With r²SCAN, we obtain for Ga substituting for Mg in post-perovskite MgGeO3 (space group Cmcm) (1 in 6) a M_tot per cell of 0.926 Bohr magnetons and a maximum local spin moment of 0.419 Bohr magnetons.
With rMS-RPBEl, we obtain for Gd substituting for Nb in wolframite-type ScNbO4 (space group P2/c) (1 in 4) a M_tot per cell of 5 Bohr magnetons and a maximum local spin moment of 6.705 Bohr magnetons.
With r2SCAN+D3(BJ), we obtain for a neutral La vacancy (site 1 of 3) in La3LuO6 (space group Pm) (30-atom cell) a M_tot per cell of 1 Bohr magnetons and a maximum local spin moment of 0.583 Bohr magnetons.
With TASK, we obtain for Ga substituting for Sn (site 2 of 2) in MgGeSn2O6 (space group R3) (1 in 8) a M_tot per cell of 1 Bohr magnetons and a maximum local spin moment of 0.386 Bohr magnetons.
With LDA, we obtain for the point defect In_Sn (site 1 of 4) in Sn4GeS4Se (space group No. 8) (substituted fraction x = 1/12) (remark: doubtful) a M_tot per cell of 0.120 Bohr magnetons and a maximum local spin moment of 0.022 Bohr magnetons.
With GGA-PBEsol, we obtain for the point defect Sb_Te (5-fold site) in CsRbTe3 (space group No. 9) (substituted fraction x = 1/18) a M_tot per cell of 1 Bohr magnetons and a maximum local spin moment of 0.248 Bohr magnetons.
Calculations on the point defect S_F in SrPO3F (strontium monofluorophosphate) (space group No. 14) (substituted fraction x = 1/4) with GGA-PBEsol yield a M_tot per cell of 1 Bohr magnetons and a maximum local spin moment of 0.427 Bohr magnetons.
With WC, we obtain for the point defect Au_Zn in Mg5ZnO6 (space group No. 123) (substituted fraction x = 1/4) (remark: doubtful) a M_tot per cell of 0.375 Bohr magnetons and a maximum local spin moment of 0.165 Bohr magnetons.
Calculations on the point defect V_As^× (site 1 of 6) in In2Al5As6Sb (space group No. 8) (42-atom supercell) with B1WC (remark: doubtful: the moment doesn't fit the electron count, so bands are partly filled on this k-mesh) yield a M_tot per cell of 1.999 Bohr magnetons and a maximum local spin moment of 0.130 Bohr magnetons.
Calculations on the point defect V_As^× in UAsS (space group No. 129) (24-atom supercell) with HSE (remark: doubtful) yield a M_tot per cell of 18.93 Bohr magnetons.
With r2SCAN+D3(BJ), we obtain for the point defect Sr_Lu (site 2 of 3) in La2YLu3O9 (space group No. 156) (substituted fraction x = 1/9) a M_tot per cell of 1 Bohr magnetons and a maximum local spin moment of 0.175 Bohr magnetons.
With r²SCAN, we obtain for the point defect S_O (site 1 of 3) in Ba5Co5O14 (space group No. 164) (substituted fraction x = 1/14) a M_tot per cell of 11 Bohr magnetons and a maximum local spin moment of 2.903 Bohr magnetons.